r2SCAN+rVV10 gives a (101)-oriented Rb2Li2GeO4 surface (space group P-1) a surface energy of 0.48 J/m2. r²SCAN predicts that Hf3Zr9O4 (space group R32) has a volume of 17.7 Å³/atom.